DFT results

Within SevenNet-0 (machine-learned potential), Ta2CrRu (space group P4/mmm, tetragonal) (remark: without LO-TO splitting) is found to have a highest-frequency Γ mode without LO–TO splitting of 186 1/cm. HfTaW2Mo4 (space group P4/mmm) was studied in GGA-PBEsol (remark: without LO-TO splitting), where its highest-frequency Γ mode without LO–TO splitting equals 254 1/cm. Within SevenNet-l3i5 (machine-learned potential), MnCu2SiS4 (space group Pmn21) (remark: without LO-TO splitting) is found to have a highest-frequency Γ mode without LO–TO splitting of 488 1/cm. L12 Mn3Ge (space group Pm-3m, cubic) (+2.4% uniaxial strain along [001]) was studied in CHGNet 0.3.0 (machine-learned potential) (remark: without LO-TO splitting), where its highest-frequency Γ mode without LO–TO splitting equals 169 1/cm. TiAuZn4 (space group P6/mmm) was studied in GGA-PBEsol (remark: without LO-TO splitting), where its highest-frequency Γ mode without LO–TO splitting equals 242 1/cm. Within r2SCAN+D3(BJ), F (elemental fluorine) (space group I4/m, tetragonal) (at 2 GPa) (remark: without LO-TO splitting) is found to have a highest-frequency Γ mode without LO–TO splitting of 1027 1/cm. Within optB88-vdW, Ga2Se2Te (space group R3m, rhombohedral) (remark: without LO-TO splitting) is found to have a highest-frequency Γ mode without LO–TO splitting of 221 1/cm. Within BEEF-vdW, SrAg2O2 (space group I41/amd) (remark: without LO-TO splitting) is found to have a highest-frequency Γ mode without LO–TO splitting of 496 1/cm. Within HSE06+D3(BJ), Nb2O2IBr3 (space group P1, triclinic) (+2% uniaxial strain along [010]) (remark: without LO-TO splitting) is found to have a highest-frequency Γ mode without LO–TO splitting of 525 1/cm. Within r2SCAN meta-GGA, AgF (silver monofluoride) (space group P6_3/mmc, hexagonal) (+1.2% biaxial strain in the (0001) plane) (remark: without LO-TO splitting) is found to have a highest-frequency Γ mode without LO–TO splitting of 337 1/cm. Within r2SCAN meta-GGA, NiPt (space group P4/mmm, tetragonal) (on the lattice of RuPt) (remark: without LO-TO splitting) is found to have a highest-frequency Γ mode without LO–TO splitting of 163 1/cm. Within Stillinger-Weber (force field), Cd5S3SeTe (space group R3m, rhombohedral) (remark: without LO-TO splitting) is found to have a highest-frequency Γ mode without LO–TO splitting of 367 1/cm. IrPSe (space group P2_13, cubic) was studied in PET-OMat-S (machine-learned potential) (remark: without LO-TO splitting), where its highest-frequency Γ mode without LO–TO splitting equals 414 1/cm. NaGaO2 (sodium metagallate) (space group I-42d, tetragonal) was studied in r2SCAN meta-GGA (remark: without LO-TO splitting), where its highest-frequency Γ mode without LO–TO splitting equals 738 1/cm. WMoPt4 (space group P4/mmm) (+2.4% uniaxial strain along [001]) was studied in EAM (force field) (remark: without LO-TO splitting), where its highest-frequency Γ mode without LO–TO splitting equals 179 1/cm. Within PET-OMat-S (machine-learned potential), Rb2NaLiTe2 (space group P-4m2) (remark: without LO-TO splitting) is found to have a highest-frequency Γ mode without LO–TO splitting of 246 1/cm.